Calculated properties

(001) facet of monoclinic HfO2 hydroxylated to 7.6 bridging OH sites per nm², band of the O-H stretch of weakly hydrogen-bonded OH bonded to two Hf (one mode per cell) at the reacting site after the step O-H* + MoO2Cl2 → O-MoO2Cl* + HCl, computational cell 1.1 nm² in area by rev-vdW-DF2 (remark: such values missed their lab check in r2SCAN+rVV10; the product may have lower forms) -> harmonic frequency 3602 cm⁻¹
(110)-oriented Si with an otherwise H-saturated surface, reaction Ge2H5* + H* → GeH2* + GeH4(g) (elimination from an adsorbed fragment; the group's GeH3 leaves with the other site's H, and its Ge atom bonds to that site) at two bonded surface atoms (Si-Ge2H5 and Si-H), simulation box cross-sectional area: 1.25 nm2 by HSE06-D3(BJ)//r2SCAN+rVV10 (remark: not checked against measurements; a higher saddle may lie on the way; the saddle covers only part of the step) -> barrier height ΔE‡ 2.75 eV, E(TS) − E(adsorbed products) 1.00 eV
pristine (0001) facet of Ti, ordered monolayer of the carboxylic acid C13H26O2 (R-COOH → RCOO* + ½ H2, R = dodecyl), molecular coverage 5.39 nm⁻², 2 per periodic cell by r2SCAN+rVV10 on rev-vdW-DF2 geometries (remark: not checked against measurements; r2SCAN+rVV10's magnetism here may be an artefact; a carboxylate has bent over, and binds through its carbon too; without spin, though the layer may be magnetic) -> grafting energy per molecule from the vapour onto the ungrafted surface (favourable when negative) -5.96 eV
beta-Ga2O3 (space group C2/m), Be on Ga's site next to Ca on Ga's site, charge -1, spin 1/2, on the Ga site with 4 O at a mean 1.84 Å and the Ga site with 6 O at a mean 2.00 Å, about C1 symmetry, nucleus: Ga with 4 O at 1.84 to 1.87 Å, 2.92 Å from the atom with the most spin by HSE06 (remark: the isotropic part lacks core polarization) -> ⁶⁹Ga principal hyperfine coupling constant (smallest in magnitude) -12.6 MHz, ⁶⁹Ga principal hyperfine coupling constant (second largest in magnitude) -14.4 MHz, ⁶⁹Ga principal hyperfine coupling constant (largest in magnitude) -14.6 MHz
alpha-Al2O3 (space group R-3c), Zr on Al's site, neutral, 1 unpaired electron, 1e20 defects/cm³, averaged over directions by r2SCAN + T-matrix and Boltzmann transport (remark: this method missed its lab check; leaves out scattering by the defect's spin or reorientation) -> reduction in lattice thermal conductivity at 300 K 31 %, additional thermal resistivity at 300 K 11 m K/kW
a-SiO2 terminated by OH at an areal density of 4.1 nm⁻², band of the Si-O stretch of OH bonded to Hf and Si (one mode per cell) at the reacting site after the step O-H* + O-Hf(OMe)3* → (O)2Hf(OMe)2* + MeOH (earlier: Hf(OMe)4 monomer binds at O-H and loses OMe as MeOH), computational cell 1.5 nm² in area by PBEsol (remark: not checked against measurements; one small patch, and a learned potential made the glass; the product may have lower forms) -> per-cell infrared absorption intensity for light polarized normal to the surface 33 km/mol
gaseous MoMe(CO)2, name: dicarbonyl(methyl)molybdenum by G0W0@ωB97X-D3(BJ)//ωB97X-D3(BJ) (remark: not checked against measurements) -> binding energy of occupied level 7, counted from the highest, with levels of like energy grouped 13.8 eV, binding energy of occupied level 8, counted from the highest, with levels of like energy grouped 14.6 eV, binding energy of occupied level 9, counted from the highest, with levels of like energy grouped 14.9 eV, binding energy of occupied level 10, counted from the highest, with levels of like energy grouped 15.4 eV, binding energy of occupied level 11, counted from the highest, with levels of like energy grouped 17.7 eV, binding energy of occupied level 12, counted from the highest, with levels of like energy grouped 18.2 eV
clean Cu(111) + 1.5 S/nm², recoil ejection of S from the surface, 0.66 nm² slab at 0 K, outermost S launched along the outward normal, 3 bonds to substrate Cu by PBEsol on r2SCAN geometries (remark: the same calculation in r2SCAN missed its lab check on differences between elements' cohesive energies) -> vertical dissociation energy for removing a neutral sulfur atom at fixed geometry 4.99 eV
LiF (space group Fm-3m), decohesion between adjacent (210) planes, both surfaces Li–F terminated, initial interplanar distance 0.89 Å at the cleavage plane by r2SCAN (remark: on a k-mesh that may miss the band edges) -> calculated band gap at a rigid opening of 0.15 Å 10.14 eV, calculated band gap at a rigid opening of 0.3 Å 9.85 eV, calculated band gap at a rigid opening of 0.45 Å 9.49 eV, calculated band gap at a rigid opening of 0.51 Å 9.34 eV, calculated band gap at a rigid opening of 0.6 Å 9.10 eV, calculated band gap at a rigid opening of 0.8 Å 8.61 eV
the reaction SiHF* → SiH* + F* on Si-terminated HfSi(210) (axes b < c < a) by r2SCAN+rVV10//rev-vdW-DF2 (remark: the same calculation in rev-vdW-DF2 missed its lab check) -> activation energy (Ea) relative to the adsorbed reactant state 0.17 eV
perovskite BaZrO3 with 1 Zr substituting for Ba and 1 Ba vacancy per 8 formula units, lowest-energy ordering found, stress-free Pmm2 structure by HSE06 on r2SCAN+rVV10 geometries (remark: not checked against measurements) -> calculated electronic band gap 4.91 eV
Ge atom at the [1-210]-axis symmetric tilt grain boundary on the (10-12) plane of hcp Ru, Γ = 1/0.69 atoms/nm² by r2SCAN (remark: this method missed its lab check) -> E_seg at the most favorable segregation site, relative to a substitutional site in bulk Ru (negative if bound) -0.83 eV